First-principles data

Within optB88-vdW//rev-vdW-DF2, bond cleavage in CH3NH2* yielding CH2NH2* + H* on ε-TaN(10-11) terminated by N atoms (remark: not checked against measurements) is found to have a reaction energy with each species adsorbed separately of -0.68 eV.

Within rev-vdW-DF2//r2SCAN+rVV10, the etch step (*O)3Si(CH3) + HF(g) + NH3(g) → (*O)2SiF(CH3) + *OH + NH3(g) (HF breaking the Si-O back bond, with NH3 as the proton's relay) on amorphous SiO2 with 4.1 × 10¹⁴ Si-CH3 groups/cm² (Si site with initial Si-O bond lengths of 1.62, 1.64 and 1.67 Å and Si-C of 1.85 Å, cleavage of the 1.62 Å bond, 1.45 nm² surface cell) (remark: not checked against measurements; may include the release of crowding strain; one patch of a glass that a learned potential made; one site of one small amorphous model) is found to have a reaction energy from separated reactants to separated products of -0.15 eV and a ΔE (separated reactants → adsorbed products) of -0.67 eV.

the dissociation step *CHCNCH → *CHNC + *CH on the (111) facet of Ir was studied in r2SCAN+rVV10//rev-vdW-DF2 (remark: not checked against measurements), where its reaction energy with each species adsorbed separately equals -0.04 eV.

The reaction Si-N + HF → Si-F + H-N of one molecule with one Si-N bond in amorphous SiBCN with 8% H (modelled as Si28B24N54C8H10) (lowest found in a search over such bonds) was studied in rev-vdW-DF2 on r2SCAN+rVV10 geometries (remark: the same calculation in r2SCAN+rVV10 missed its lab check on reaction energies; the glass is a bond-switching model; this glass's gap and easiest reactions may be those of defects), where its E(product) − E(empty glass) − E(free molecule) equals -2.66 eV.